With r2SCAN+rVV10, we obtain for the reaction SiHCl* → SiH* + Cl* (decomposition of an adsorbed fragment; the group's Cl moves to a surface Si atom that is two bonds from its site) bridging the two atoms of one dimer (Si and Si) on otherwise uncovered silicon (001) surface with 2×1 periodicity (slab model with a 2.36 nm² lateral cell) a bond distance of the new Cl-Si bond in the product state of 2.09 angstrom.
With r2SCAN+rVV10, we obtain for the reaction MoOCl4 → MoOCl3* + Cl* on dehydrated surface of amorphous SiO₂ bearing strained, exposed Si centers and 1.4 free OH groups per square nanometer (1.45 nm² of surface per supercell) (remark: one patch of a glass that a learned potential made; the slab has a lower form) a product-state length of the newly formed Cl–Si bond of 2.03 angstrom.